Calculations on Hf3Mo2Pd [P4/mmm, #123] (cell parameters taken from Nb3Mo2Pd) with revTPSS yield a density of states within about 0.2 eV of the Fermi level of 0.873 states/eV per atom. With HSE06 hybrid DFT, we obtain for Ti5Ta [P-62m] (remark: doubtful: differences from other cells or methods may come from unequal k-meshes, smearings or other settings) a density of states within about 0.2 eV of the Fermi level of 0.961 states/eV per atom.